Nb/ZnSe(001) contact; r2SCAN with HSE06 band edges (remark: this method failed a lab check: a barrier's change between two contacts on one III–V crystal; this method failed a lab check: a barrier's change between two nitrides or other such compounds on Si or Ge); Φ_Bn: 1.04 eV; Φ_Bp: 1.25 eV